{"formula": "NbMoCN", "sg": "P3m1", "xc": "PET-MAD-S 1.6 (machine-learned potential)", "Hill-averaged shear modulus GH [GPa]": 153.3, "E_VRH [GPa]": 386.6, "single-crystal elastic constant C11 [GPa]": 490.3, "single-crystal elastic constant C12 [GPa]": 234.6, "single-crystal elastic constant C13 [GPa]": 97.38, "single-crystal elastic constant C33 [GPa]": 583.4}
{"formula": "ordered Sc0.6Al0.4N", "sg": "I4/mmm", "case": "(110)-oriented surface, thickness t = 6.5 Å", "xc": "PBE", "ionization potential (IP) [eV]": 3.66}
{"formula": "TiGe", "sg": "P63/mmc", "case": "(0001)-oriented surface, thickness t = 10.1 Å", "xc": "LDA", "DOS at EF [states/eV per atom]": 0.311}
{"formula": "HfTiO4", "sg": "P21", "xc": "PBEsol", "shortest interatomic distance [Å]": 1.833}
{"formula": "In4N3P", "sg": "P-43m", "case": "sulfur at the phosphorus position, 1 out of 4", "xc": "LDA", "remark": "doubtful: it includes the strain energy of another functional's geometry", "ΔE_sub [eV]": -1.48}
{"formula": "MnCoAl2", "sg": "P4/mmm", "case": "(110)-oriented surface, thickness t = 4.0 Å", "xc": "PBEsol", "average DOS within approximately ±0.2 eV of the Fermi level [states/eV per atom]": 0.932, "spin polarisation in the vicinity of the Fermi level [%]": -15.66, "highest spin magnetic moment among all atomic sites [Bohr magnetons]": 2.838}
{"formula": "C", "sg": "Fd-3m", "case": "(110) surface, 6.3 Å film, hydrogen-capped", "xc": "HSE06@PBE", "ionization potential (IP) [eV]": 3.86}
{"formula": "Sr2HfTiO6", "sg": "I4/m", "xc": "PBE", "length of lattice vector a [Å]": 5.671, "lattice constant c [Å]": 8.132, "mass density [g cm⁻³]": 6.318, "mean nearest-neighbour (NN) spacing [Å]": 2.122, "shortest interatomic distance [Å]": 1.981}
{"formula": "RbAuIBr2", "sg": "P-1", "case": "neutral bromine vacancy (4-fold site), simulation box of 30 atoms", "xc": "r2SCAN", "average outward movement of the atoms coordinating the defect site [Å]": 0.231, "max. displacement of host atoms [Å]": 3.308}
{"formula": "NiFe", "sg": "P-6m2", "case": "(11-20)-oriented surface, thickness t = 6.2 Å", "xc": "RPBE", "WF [eV]": 3.74}
{"formula": "germanium(II) sulfide (GeS)", "case": "chlorine at the sulfur position in a sheet, 1 out of 16", "xc": "MACE-MPA-0 (machine-learned potential)", "ΔE_sub [eV]": -0.10}
{"formula": "CsAgO", "sg": "I4/mmm", "xc": "SevenNet-l3i5 (machine-learned potential)", "E_form [eV/atom]": -0.78}